Simulation summary

According to PET-OMat-S (machine-learned potential), ordered In0.8Ga0.2Te0.6Se0.4 (space group R-3m) has a shear modulus (Hill average) of 14.83 GPa, a Young's modulus (Hill average) of 39.83 GPa, an elastic constant C11 of 66.01 GPa, an elastic constant C12 of 34.73 GPa, an elastic constant C13 of 29.94 GPa and an elastic constant C33 of 59.33 GPa.

According to MACE-MPA-0 (machine-learned potential), In1 Mg1 Ni1 Pd1 (space group F-43m) has a shear modulus (Hill average) of 33.57 GPa, a Young's modulus (Hill average) of 91.08 GPa, an elastic constant C11 of 122.7 GPa, an elastic constant C12 of 97.24 GPa, an elastic constant C44 of 62.78 GPa and a Poisson's ratio (Hill average) of 0.356.

At the PET-OMat-S (machine-learned potential) level, Cr5 V4 (space group I4/mmm) shows a shear modulus (Hill average) of 58.10 GPa, a Young's modulus (Hill average) of 159.4 GPa, an elastic constant C11 of 352.4 GPa, an elastic constant C12 of 136.7 GPa, an elastic constant C13 of 131.2 GPa and an elastic constant C33 of 367.1 GPa.

At the PET-MAD-S 1.6 (machine-learned potential) level, Al2 Cu1 Mg1 Pd2 Y3 (space group Amm2) shows a shear modulus (Hill average) of 31.74 GPa, a Young's modulus (Hill average) of 83.22 GPa, a Poisson's ratio (Hill average) of 0.311, a longitudinal speed of sound in a polycrystal of 4.532 km/s, a transverse speed of sound in a polycrystal of 2.374 km/s and an elastic Debye temperature of 289.5 K.

According to MEAM (force field), Fe1 Mn4 Ni5 (space group C2/m) has a shear modulus (Hill average) of 32.91 GPa, a Young's modulus (Hill average) of 92.07 GPa, a Poisson's ratio (Hill average) of 0.399, a longitudinal speed of sound in a polycrystal of 4.942 km/s, a transverse speed of sound in a polycrystal of 2.027 km/s and an elastic Debye temperature of 300.1 K.

According to DFT-PBEsol, Ag1 La2 O1 P2 (space group C2/m) has a shear modulus (Hill average) of 33.91 GPa, a Young's modulus (Hill average) of 90.09 GPa, a Poisson's ratio (Hill average) of 0.329, a longitudinal speed of sound in a polycrystal of 4.588 km/s, a transverse speed of sound in a polycrystal of 2.319 km/s and an elastic Debye temperature of 283.5 K.

According to DFT-PBEsol, MgPb3Sn2Se6 (space group P3m1) has a shear modulus (Hill average) of 29.73 GPa, a Young's modulus (Hill average) of 75.81 GPa, an elastic constant C11 of 91.11 GPa, an elastic constant C12 of 33.29 GPa and an elastic constant C13 of 43.43 GPa.

According to SevenNet-l3i5 (machine-learned potential), ordered BeSiP0.5As1.5 (space group C2) has a shear modulus (Hill average) of 45.18 GPa, a Young's modulus (Hill average) of 115.9 GPa and a Poisson's ratio (Hill average) of 0.283.

According to DFT (r2SCAN), Cl1 F4 Ge2 I1 K2 (space group Pm) has a shear modulus (Hill average) of 3.20 GPa, a Young's modulus (Hill average) of 8.59 GPa, a highest zone-centre vibration of the computed cell of 548.1 cm⁻¹, a Poisson's ratio (Hill average) of 0.344, a longitudinal speed of sound in a polycrystal of 2.118 km/s and a transverse speed of sound in a polycrystal of 1.033 km/s.

According to DFT-PBEsol, MgHg2Te3 (space group Imm2) has a shear modulus (Hill average) of 12.91 GPa, a Young's modulus (Hill average) of 34.94 GPa, a Poisson's ratio (Hill average) of 0.353, a longitudinal speed of sound in a polycrystal of 2.947 km/s and a transverse speed of sound in a polycrystal of 1.405 km/s.

At the MACE-MPA-0+D3(BJ) (machine-learned potential) level, Al4 N1 P3 (space group R3m) shows a shear modulus (Hill average) of 40.86 GPa, a Young's modulus (Hill average) of 108.7 GPa, an elastic constant C11 of 158.5 GPa, an elastic constant C12 of 75.97 GPa, an elastic constant C13 of 70.13 GPa and an elastic constant C33 of 213.6 GPa.

At the SevenNet-l3i5 (machine-learned potential) level, Cs3KAg4F12 (space group P422) shows a shear modulus (Hill average) of 8.74 GPa, a Young's modulus (Hill average) of 23.30 GPa, a highest zone-centre vibration of the computed cell of 365.6 cm⁻¹, an energy of mixing from CsAgF3 and KAgF3 in the I4/mcm structure of 0.944 meV/atom, a Poisson's ratio (Hill average) of 0.333 and a longitudinal speed of sound in a polycrystal of 2.634 km/s.